DFT results

Compound & Symmetry & Theory & Average QTAIM atomic volume of Ga [Å3] & Average QTAIM atomic volume of Sn [Å3] & Average QTAIM atomic volume of F [Å3] \\
\hline
tetragonal Sn$_5$Ga$_3$F$_{19}$ & I4cm, #108 & r2SCAN meta-GGA & 6.6 & 21.5 & 14.4 \\